Calculated properties

When MgSbAs (space group #24) is calculated with rMS-RPBEl, the hole mass (harmonic mean over directions) is 0.299 m_e and the energy of mixing from MgAs2 and MgSb2 in the I4122 structure is 4.091 meV/atom.
We ran AK13 on CsHSe (space group #6) (remark: doubtful) and found that its hole mass (harmonic mean over directions) is 1.589 m_e.